Calculated properties

Formula	Symmetry	Functional	Remark	Mixing enthalpy with respect to Pm BiPTe2I2 and Pm BiPTe2Br2 [meV/atom]
monoclinic ordered BiPTe2I1.5Br0.5	No. 8	DFT (LDA)	doubtful: it includes the strain energy of another functional's geometry	3.983